Relaxed structures from a DFT study of interstitial Ni at the threading screw (c-type) dislocation in AlN (P63mc)

They can include metastable forms and reference structures, such as a clean host or a free molecule. Learned potentials proposed many of the starting structures, and made any amorphous part.

The defect in the perfect supercell (Al336N336Ni), relaxed in r2SCAN:
673
Lattice="17.088 -18.8346 0 20.1949 18.8346 0 0 0 9.9566" pbc="T T T"
Al 16.981 -17.102 0.055
Al 18.639 -14.231 0.055
Al 3.208 1.733 0.055
N 17.063 -17.055 1.921
N 15.514 -14.341 1.891
N 18.639 -14.326 1.921
N 21.763 -14.341 1.891
N 10.866 -11.659 1.884
N 13.97 -11.653 1.884
N 17.08 -11.651 1.882
N 20.198 -11.651 1.882
N 23.308 -11.653 1.884
N 9.316 -8.97 1.884
N 12.421 -8.966 1.884
N 15.528 -8.964 1.884
N 18.639 -8.965 1.884
N 21.75 -8.964 1.884
N 24.858 -8.965 1.884
N 7.765 -6.282 1.884
N 10.87 -6.278 1.884
N 13.977 -6.276 1.884
N 17.085 -6.276 1.884
N 20.193 -6.276 1.884
N 23.302 -6.276 1.884
N 26.408 -6.277 1.884
N 29.514 -6.28 1.884
N 6.213 -3.595 1.884
N 9.319 -3.59 1.884
N 12.425 -3.588 1.884
N 15.532 -3.587 1.884
N 18.639 -3.587 1.884
N 21.746 -3.587 1.884
N 24.853 -3.587 1.884
N 27.959 -3.589 1.884
N 31.065 -3.591 1.884
N 1.55 -0.919 1.891
N 4.663 -0.908 1.883
N 7.768 -0.9 1.885
N 10.874 -0.898 1.884
N 13.98 -0.898 1.884
N 17.086 -0.898 1.884
N 20.192 -0.898 1.884
N 23.299 -0.898 1.884
N 26.405 -0.898 1.884
N 29.51 -0.899 1.884
N 32.616 -0.901 1.885
N 35.721 -0.908 1.883
N 3.126 1.78 1.921
N 6.222 1.792 1.882
N 9.326 1.794 1.884
N 12.429 1.793 1.884
N 15.534 1.792 1.884
N 18.64 1.792 1.884
N 21.745 1.792 1.884
N 24.85 1.792 1.884
N 27.955 1.793 1.884
N 31.059 1.793 1.884
N 34.162 1.792 1.883
N 7.776 4.487 1.884
N 10.878 4.485 1.884
N 13.982 4.483 1.884
N 17.087 4.482 1.884
N 20.192 4.482 1.884
N 23.298 4.482 1.884
N 26.402 4.483 1.884
N 29.506 4.484 1.884
N 32.609 4.486 1.884
N 9.324 7.177 1.884
N 12.429 7.174 1.884
N 15.533 7.172 1.884
N 18.639 7.171 1.884
N 21.745 7.171 1.884
N 24.851 7.172 1.884
N 27.956 7.173 1.884
N 10.875 9.866 1.884
N 13.98 9.863 1.884
N 17.085 9.861 1.884
N 20.192 9.86 1.884
N 23.299 9.86 1.884
N 26.405 9.861 1.884
N 18.637 12.548 1.884
N 21.745 12.548 1.884
N 24.853 12.549 1.884
N 15.531 12.551 1.884
N 17.082 15.238 1.884
N 20.19 15.234 1.885
N 23.301 15.234 1.885
Al 13.965 -15.248 2.475
Al 17.072 -15.241 2.47
Al 20.206 -15.241 2.47
Al 12.419 -12.555 2.474
Al 15.525 -12.547 2.474
Al 18.639 -12.526 2.49
Al 21.753 -12.546 2.474
Al 10.869 -9.865 2.474
Al 13.974 -9.861 2.474
Al 17.082 -9.857 2.474
Al 20.196 -9.857 2.474
Al 23.304 -9.86 2.474
Al 26.409 -9.864 2.474
Al 9.318 -7.177 2.474
Al 12.423 -7.173 2.474
Al 15.53 -7.171 2.474
Al 18.639 -7.171 2.474
Al 21.748 -7.171 2.474
Al 24.855 -7.173 2.474
Al 27.96 -7.176 2.474
Al 4.66 -4.493 2.474
Al 7.767 -4.49 2.474
Al 10.872 -4.485 2.474
Al 13.979 -4.483 2.474
Al 17.086 -4.483 2.474
Al 20.193 -4.483 2.474
Al 23.3 -4.483 2.474
Al 26.406 -4.484 2.474
Al 29.512 -4.487 2.474
Al 3.11 -1.807 2.474
Al 6.218 -1.803 2.474
Al 9.322 -1.797 2.474
Al 12.427 -1.795 2.474
Al 15.533 -1.794 2.474
Al 18.639 -1.794 2.474
Al 21.746 -1.794 2.474
Al 24.852 -1.794 2.474
Al 27.957 -1.795 2.474
Al 31.062 -1.797 2.474
Al 34.166 -1.803 2.474
Al 1.551 0.88 2.469
Al 4.685 0.88 2.49
Al 7.775 0.894 2.474
Al 10.877 0.895 2.474
Al 13.982 0.896 2.474
Al 17.087 0.896 2.474
Al 20.192 0.896 2.474
Al 23.298 0.896 2.474
Al 26.403 0.895 2.474
Al 29.507 0.895 2.474
Al 32.61 0.893 2.474
Al 35.7 0.88 2.49
Al 6.224 3.587 2.474
Al 9.326 3.587 2.474
Al 12.43 3.586 2.474
Al 15.534 3.586 2.474
Al 18.639 3.585 2.474
Al 21.745 3.585 2.474
Al 24.85 3.586 2.474
Al 27.955 3.586 2.474
Al 31.058 3.587 2.474
Al 7.771 6.281 2.474
Al 10.876 6.278 2.474
Al 13.981 6.276 2.474
Al 17.086 6.275 2.474
Al 20.192 6.275 2.474
Al 23.298 6.275 2.474
Al 26.404 6.276 2.474
Al 29.509 6.277 2.474
Al 12.427 8.967 2.474
Al 15.532 8.965 2.474
Al 18.639 8.964 2.474
Al 21.745 8.964 2.474
Al 24.852 8.965 2.474
Al 27.958 8.966 2.474
Al 13.978 11.656 2.474
Al 17.084 11.654 2.474
Al 20.191 11.653 2.474
Al 23.299 11.653 2.474
Al 26.407 11.654 2.474
Al 15.529 14.344 2.474
Al 18.635 14.341 2.474
Al 21.745 14.341 2.474
Al 20.186 17.027 2.475
N 13.969 -15.25 4.372
N 17.079 -15.245 4.365
N 20.199 -15.244 4.365
N 12.421 -12.556 4.373
N 15.529 -12.549 4.372
N 18.639 -12.536 4.376
N 21.749 -12.548 4.372
N 10.87 -9.866 4.373
N 13.976 -9.862 4.373
N 17.083 -9.859 4.373
N 20.195 -9.858 4.373
N 23.302 -9.861 4.373
N 26.408 -9.865 4.373
N 9.319 -7.177 4.373
N 12.424 -7.174 4.373
N 15.531 -7.171 4.373
N 18.639 -7.171 4.373
N 21.747 -7.171 4.373
N 24.854 -7.173 4.373
N 27.96 -7.176 4.373
N 4.66 -4.491 4.373
N 7.768 -4.489 4.373
N 10.873 -4.486 4.373
N 13.979 -4.483 4.373
N 17.086 -4.483 4.373
N 20.193 -4.483 4.373
N 23.3 -4.483 4.373
N 26.406 -4.484 4.373
N 29.511 -4.487 4.373
N 3.11 -1.803 4.372
N 6.217 -1.801 4.374
N 9.322 -1.796 4.373
N 12.427 -1.795 4.373
N 15.533 -1.794 4.373
N 18.639 -1.794 4.373
N 21.746 -1.794 4.373
N 24.852 -1.794 4.373
N 27.957 -1.795 4.373
N 31.062 -1.797 4.373
N 34.167 -1.802 4.374
N 1.551 0.887 4.365
N 4.676 0.885 4.376
N 7.773 0.894 4.373
N 10.877 0.895 4.373
N 13.981 0.896 4.373
N 17.087 0.896 4.373
N 20.192 0.896 4.373
N 23.298 0.896 4.373
N 26.403 0.895 4.373
N 29.508 0.894 4.373
N 32.612 0.893 4.374
N 35.708 0.885 4.376
N 6.221 3.585 4.372
N 9.324 3.587 4.373
N 12.429 3.586 4.373
N 15.534 3.586 4.373
N 18.639 3.586 4.373
N 21.745 3.585 4.373
N 24.851 3.586 4.373
N 27.956 3.586 4.373
N 31.06 3.586 4.373
N 7.769 6.279 4.373
N 10.875 6.278 4.373
N 13.98 6.276 4.373
N 17.086 6.275 4.373
N 20.192 6.275 4.373
N 23.298 6.275 4.373
N 26.404 6.276 4.373
N 29.51 6.277 4.373
N 12.426 8.967 4.373
N 15.532 8.966 4.373
N 18.638 8.965 4.373
N 21.745 8.965 4.373
N 24.852 8.965 4.373
N 27.959 8.966 4.373
N 13.977 11.656 4.373
N 17.084 11.654 4.373
N 20.191 11.654 4.373
N 23.299 11.654 4.373
N 26.407 11.655 4.373
N 15.528 14.345 4.373
N 18.636 14.343 4.374
N 21.745 14.344 4.373
N 20.186 17.031 4.372
Al 17.076 -17.048 4.937
Al 18.639 -14.341 4.938
Al 3.113 1.787 4.937
Al 15.522 -14.346 4.951
Al 21.756 -14.346 4.951
Al 10.868 -11.66 4.963
Al 13.973 -11.656 4.963
Al 17.081 -11.651 4.966
Al 20.197 -11.651 4.966
Al 23.305 -11.655 4.963
Al 9.317 -8.971 4.963
Al 12.422 -8.967 4.963
Al 15.529 -8.964 4.963
Al 18.639 -8.965 4.963
Al 21.749 -8.964 4.963
Al 24.856 -8.966 4.963
Al 7.765 -6.282 4.963
Al 10.871 -6.279 4.963
Al 13.977 -6.277 4.963
Al 17.085 -6.276 4.963
Al 20.193 -6.276 4.963
Al 23.301 -6.276 4.963
Al 26.407 -6.278 4.963
Al 29.513 -6.28 4.963
Al 6.214 -3.594 4.963
Al 9.32 -3.59 4.963
Al 12.426 -3.588 4.963
Al 15.532 -3.587 4.963
Al 18.639 -3.587 4.963
Al 21.746 -3.587 4.963
Al 24.853 -3.587 4.963
Al 27.959 -3.589 4.963
Al 31.064 -3.591 4.963
Al 1.551 -0.91 4.951
Al 4.663 -0.907 4.966
Al 7.769 -0.9 4.963
Al 10.874 -0.898 4.963
Al 13.98 -0.898 4.963
Al 17.086 -0.898 4.963
Al 20.192 -0.898 4.963
Al 23.299 -0.898 4.963
Al 26.405 -0.898 4.963
Al 29.51 -0.899 4.963
Al 32.615 -0.901 4.963
Al 35.721 -0.908 4.966
Al 6.222 1.792 4.966
Al 9.325 1.793 4.963
Al 12.429 1.793 4.963
Al 15.534 1.792 4.963
Al 18.639 1.792 4.963
Al 21.745 1.792 4.963
Al 24.851 1.792 4.963
Al 27.956 1.792 4.963
Al 31.06 1.792 4.963
Al 34.163 1.792 4.966
Al 7.772 4.485 4.963
Al 10.877 4.484 4.963
Al 13.981 4.483 4.963
Al 17.087 4.482 4.963
Al 20.192 4.482 4.963
Al 23.298 4.482 4.963
Al 26.403 4.483 4.963
Al 29.508 4.483 4.963
Al 32.613 4.485 4.963
Al 9.322 7.176 4.963
Al 12.428 7.174 4.963
Al 15.533 7.172 4.963
Al 18.639 7.172 4.963
Al 21.745 7.172 4.963
Al 24.851 7.172 4.963
Al 27.957 7.173 4.963
Al 10.874 9.865 4.963
Al 13.979 9.863 4.963
Al 17.085 9.861 4.963
Al 20.192 9.861 4.963
Al 23.299 9.861 4.963
Al 26.405 9.862 4.963
Al 18.637 12.55 4.963
Al 21.745 12.55 4.963
Al 15.531 12.552 4.963
Al 24.853 12.55 4.963
Al 17.082 15.24 4.963
Al 20.19 15.238 4.963
Al 23.301 15.238 4.963
N 17.06 -17.057 6.824
N 15.512 -14.34 6.846
N 18.639 -14.322 6.824
N 21.766 -14.34 6.846
N 1.551 -0.921 6.846
N 3.13 1.778 6.824
N 10.866 -11.659 6.862
N 13.97 -11.654 6.861
N 17.079 -11.65 6.865
N 20.199 -11.65 6.865
N 23.308 -11.654 6.861
N 9.316 -8.97 6.862
N 12.421 -8.966 6.862
N 15.528 -8.964 6.862
N 18.639 -8.965 6.863
N 21.75 -8.963 6.862
N 24.857 -8.966 6.862
N 7.765 -6.282 6.862
N 10.87 -6.278 6.862
N 13.977 -6.276 6.862
N 17.085 -6.276 6.862
N 20.193 -6.276 6.862
N 23.302 -6.276 6.862
N 26.408 -6.277 6.862
N 29.514 -6.28 6.862
N 6.214 -3.595 6.862
N 9.319 -3.59 6.862
N 12.425 -3.588 6.862
N 15.532 -3.587 6.862
N 18.639 -3.587 6.862
N 21.746 -3.587 6.862
N 24.853 -3.587 6.862
N 27.959 -3.589 6.862
N 31.065 -3.591 6.863
N 4.663 -0.909 6.865
N 7.768 -0.9 6.863
N 10.874 -0.898 6.862
N 13.98 -0.898 6.862
N 17.086 -0.898 6.862
N 20.192 -0.898 6.862
N 23.299 -0.898 6.862
N 26.405 -0.898 6.862
N 29.51 -0.899 6.862
N 32.616 -0.901 6.863
N 35.721 -0.91 6.865
N 6.223 1.793 6.865
N 9.326 1.793 6.862
N 12.429 1.793 6.862
N 15.534 1.792 6.862
N 18.64 1.792 6.862
N 21.745 1.792 6.862
N 24.85 1.792 6.862
N 27.955 1.793 6.862
N 31.059 1.793 6.862
N 34.161 1.793 6.865
N 7.775 4.487 6.861
N 10.878 4.485 6.862
N 13.982 4.483 6.862
N 17.087 4.482 6.862
N 20.192 4.482 6.862
N 23.298 4.482 6.862
N 26.403 4.483 6.862
N 29.507 4.484 6.862
N 32.61 4.486 6.862
N 9.324 7.177 6.862
N 12.428 7.174 6.862
N 15.533 7.172 6.862
N 18.639 7.171 6.862
N 21.745 7.171 6.862
N 24.851 7.172 6.862
N 27.956 7.173 6.862
N 10.874 9.866 6.862
N 13.98 9.863 6.862
N 17.085 9.861 6.862
N 20.192 9.86 6.862
N 23.298 9.86 6.862
N 26.405 9.861 6.862
N 18.637 12.548 6.862
N 21.745 12.548 6.862
N 24.853 12.549 6.862
N 15.531 12.551 6.862
N 17.082 15.239 6.862
N 20.19 15.235 6.862
N 23.301 15.235 6.862
Al 17.066 -15.237 7.413
Al 20.212 -15.237 7.413
Al 18.639 -12.545 7.441
Al 1.551 0.873 7.413
Al 4.668 0.889 7.441
Al 35.716 0.889 7.441
Al 13.968 -15.245 7.451
Al 12.419 -12.555 7.451
Al 15.524 -12.55 7.451
Al 21.754 -12.55 7.451
Al 10.869 -9.865 7.452
Al 13.974 -9.861 7.451
Al 17.082 -9.857 7.452
Al 20.196 -9.857 7.452
Al 23.304 -9.861 7.451
Al 26.409 -9.864 7.452
Al 9.318 -7.177 7.452
Al 12.424 -7.173 7.452
Al 15.53 -7.171 7.452
Al 18.639 -7.171 7.452
Al 21.748 -7.171 7.452
Al 24.855 -7.173 7.452
Al 27.96 -7.176 7.452
Al 4.66 -4.493 7.451
Al 7.767 -4.49 7.452
Al 10.873 -4.485 7.452
Al 13.979 -4.483 7.452
Al 17.086 -4.483 7.452
Al 20.193 -4.483 7.452
Al 23.3 -4.483 7.452
Al 26.406 -4.484 7.452
Al 29.511 -4.487 7.452
Al 3.106 -1.806 7.451
Al 6.218 -1.802 7.452
Al 9.322 -1.797 7.452
Al 12.427 -1.795 7.452
Al 15.533 -1.794 7.452
Al 18.639 -1.794 7.452
Al 21.746 -1.794 7.452
Al 24.852 -1.794 7.452
Al 27.957 -1.795 7.452
Al 31.062 -1.797 7.452
Al 34.166 -1.803 7.452
Al 7.775 0.894 7.452
Al 10.877 0.895 7.452
Al 13.982 0.896 7.452
Al 17.087 0.896 7.452
Al 20.192 0.896 7.452
Al 23.298 0.896 7.452
Al 26.403 0.895 7.452
Al 29.507 0.895 7.452
Al 32.61 0.893 7.452
Al 6.222 3.59 7.451
Al 9.326 3.587 7.451
Al 12.43 3.586 7.452
Al 15.534 3.586 7.452
Al 18.639 3.585 7.452
Al 21.745 3.585 7.452
Al 24.85 3.586 7.452
Al 27.955 3.586 7.452
Al 31.059 3.587 7.451
Al 7.771 6.281 7.451
Al 10.876 6.278 7.452
Al 13.981 6.276 7.452
Al 17.086 6.275 7.452
Al 20.192 6.275 7.452
Al 23.298 6.275 7.452
Al 26.404 6.276 7.452
Al 29.509 6.277 7.452
Al 12.426 8.967 7.452
Al 15.532 8.965 7.452
Al 18.639 8.964 7.452
Al 21.745 8.964 7.452
Al 24.852 8.965 7.452
Al 27.958 8.966 7.452
Al 13.978 11.656 7.452
Al 17.084 11.654 7.452
Al 20.191 11.653 7.452
Al 23.299 11.653 7.452
Al 26.407 11.654 7.452
Al 15.529 14.344 7.452
Al 18.636 14.341 7.451
Al 21.745 14.341 7.451
Al 20.19 17.028 7.451
Ni 18.637 -16.146 8.984
N 18.639 -12.504 9.347
N 4.704 0.869 9.347
N 35.68 0.869 9.347
N 13.95 -15.244 9.351
N 16.991 -15.194 9.365
N 20.285 -15.194 9.365
N 12.415 -12.553 9.351
N 15.513 -12.535 9.351
N 21.764 -12.535 9.351
N 10.868 -9.865 9.351
N 13.972 -9.855 9.351
N 23.306 -9.855 9.351
N 26.41 -9.863 9.351
N 17.08 -9.849 9.351
N 20.198 -9.849 9.351
N 9.319 -7.177 9.351
N 12.423 -7.172 9.351
N 15.53 -7.168 9.351
N 18.639 -7.169 9.351
N 21.748 -7.168 9.351
N 24.855 -7.171 9.351
N 27.96 -7.175 9.351
N 4.664 -4.498 9.351
N 7.77 -4.491 9.351
N 10.873 -4.485 9.351
N 13.979 -4.482 9.351
N 17.086 -4.482 9.351
N 20.193 -4.482 9.351
N 23.3 -4.482 9.351
N 26.406 -4.484 9.351
N 29.511 -4.487 9.351
N 3.114 -1.823 9.352
N 6.224 -1.808 9.351
N 9.324 -1.798 9.351
N 12.428 -1.795 9.351
N 15.534 -1.794 9.351
N 18.639 -1.793 9.351
N 21.746 -1.793 9.351
N 24.851 -1.794 9.351
N 27.956 -1.796 9.351
N 31.06 -1.799 9.352
N 34.16 -1.809 9.351
N 1.551 0.787 9.365
N 7.783 0.892 9.351
N 10.88 0.895 9.351
N 13.983 0.895 9.351
N 17.087 0.896 9.351
N 20.192 0.896 9.351
N 23.298 0.896 9.351
N 26.402 0.895 9.351
N 29.504 0.894 9.351
N 32.602 0.891 9.351
N 6.24 3.591 9.351
N 9.332 3.587 9.351
N 12.431 3.586 9.351
N 15.535 3.586 9.351
N 18.64 3.585 9.351
N 21.745 3.585 9.351
N 24.85 3.585 9.351
N 27.953 3.585 9.351
N 31.053 3.586 9.351
N 7.775 6.283 9.351
N 10.877 6.278 9.351
N 13.981 6.276 9.351
N 17.086 6.275 9.352
N 20.192 6.275 9.352
N 23.298 6.275 9.352
N 26.403 6.276 9.351
N 29.508 6.277 9.351
N 12.426 8.967 9.351
N 15.532 8.965 9.351
N 18.638 8.964 9.352
N 21.745 8.964 9.352
N 24.852 8.964 9.352
N 27.958 8.966 9.351
N 13.977 11.655 9.351
N 17.082 11.652 9.351
N 20.191 11.652 9.352
N 23.3 11.652 9.352
N 26.408 11.653 9.351
N 15.526 14.342 9.351
N 18.632 14.336 9.351
N 21.745 14.337 9.352
N 20.182 17.012 9.352
Al 15.487 -14.326 9.949
Al 21.791 -14.325 9.948
Al 10.864 -11.657 9.941
Al 13.964 -11.646 9.941
Al 17.069 -11.638 9.938
Al 20.209 -11.637 9.938
Al 23.314 -11.646 9.941
Al 9.316 -8.97 9.941
Al 12.419 -8.964 9.941
Al 15.526 -8.959 9.941
Al 18.639 -8.961 9.941
Al 21.752 -8.959 9.941
Al 24.859 -8.963 9.941
Al 7.766 -6.284 9.941
Al 10.87 -6.278 9.941
Al 13.976 -6.275 9.941
Al 17.085 -6.275 9.941
Al 20.194 -6.274 9.941
Al 23.302 -6.274 9.941
Al 26.408 -6.277 9.941
Al 29.513 -6.28 9.941
Al 6.216 -3.599 9.941
Al 9.32 -3.591 9.941
Al 12.426 -3.587 9.941
Al 15.532 -3.587 9.941
Al 18.639 -3.586 9.941
Al 21.746 -3.586 9.941
Al 24.853 -3.587 9.941
Al 27.959 -3.589 9.941
Al 31.064 -3.592 9.941
Al 1.551 -0.95 9.948
Al 4.669 -0.924 9.938
Al 7.772 -0.902 9.941
Al 10.876 -0.899 9.941
Al 13.981 -0.898 9.941
Al 17.086 -0.897 9.941
Al 20.192 -0.897 9.941
Al 23.299 -0.897 9.941
Al 26.404 -0.898 9.941
Al 29.509 -0.899 9.941
Al 32.612 -0.903 9.941
Al 35.715 -0.925 9.939
Al 6.239 1.795 9.938
Al 9.331 1.793 9.941
Al 12.431 1.793 9.941
Al 15.535 1.792 9.941
Al 18.64 1.792 9.941
Al 21.745 1.792 9.941
Al 24.85 1.792 9.941
Al 27.954 1.792 9.941
Al 31.054 1.792 9.941
Al 34.145 1.795 9.938
Al 7.785 4.489 9.941
Al 10.881 4.485 9.941
Al 13.983 4.483 9.941
Al 17.087 4.482 9.941
Al 20.192 4.482 9.941
Al 23.297 4.482 9.941
Al 26.402 4.483 9.941
Al 29.504 4.484 9.941
Al 32.6 4.488 9.941
Al 9.326 7.178 9.941
Al 12.429 7.174 9.941
Al 15.533 7.172 9.941
Al 18.639 7.171 9.941
Al 21.745 7.171 9.941
Al 24.851 7.172 9.941
Al 27.956 7.173 9.941
Al 10.875 9.866 9.941
Al 13.979 9.863 9.941
Al 17.085 9.86 9.941
Al 20.192 9.859 9.941
Al 23.299 9.859 9.941
Al 26.405 9.861 9.941
Al 15.53 12.55 9.941
Al 18.636 12.545 9.941
Al 21.745 12.545 9.941
Al 24.855 12.546 9.941
Al 17.079 15.234 9.941
Al 20.187 15.225 9.941
Al 23.304 15.225 9.941
